{"compound": "4H-SiC", "space_group": "P63mc", "system": "interstitial Pt, in the lowest form on its migration path", "method": "HSE06 hybrid DFT", "remark": "not checked against measurements", "lowest eigenvalue of the elastic dipole tensor in charge state 0 (positive for lattice expansion) [eV]": 20.3, "middle principal value of the elastic dipole tensor Pij at q = 0 (positive = expands the crystal) [eV]": 29.4, "elastic dipole tensor, max. principal value (q = 0, > 0 for expansion) [eV]": 44.4}